{"formula": "orthorhombic HgSnS", "sg": "Cmcm", "xc": "DFT-HSE06", "density of states within about 0.2 eV of the Fermi level [states/eV per atom]": 0.078}
{"formula": "monoclinic Mg8Pt4Pd2ZnCu", "sg": "P2/m", "xc": "DFT (LDA)", "computed band gap [eV]": 0.00}
{"formula": "trigonal antimony selenobromide", "sg": "P3m1", "case": "P3m1 ordering, 12% unlike pairs", "xc": "HSE06+D3(BJ)", "remark": "doubtful: it includes the strain energy of another functional's geometry", "energy relative to the P63mc order [meV/atom]": 183.3}
{"formula": "orthorhombic RuZr2N", "sg": "Immm", "xc": "DFT-PBEsol", "volume [Å³/atom]": 15.7}
{"formula": "Br3F", "sg": "Cmc21", "case": "at 2 GPa", "xc": "r2SCAN+D3(BJ)", "volume [Å³/atom]": 24.2}
{"formula": "orthorhombic Cs2GeTe2", "sg": "Ibam", "xc": "DFT-HSE06", "computed band gap [eV]": 1.81}
{"formula": "orthorhombic Ti15Al6Bi2As", "sg": "Fmmm", "xc": "DFT-PBEsol", "remark": "without LO-TO splitting", "highest zone-center phonon frequency [cm-1]": 335}
{"formula": "tetragonal WMn2Ge", "sg": "P4/mmm", "xc": "HSE12s", "computed band gap [eV]": 0.00}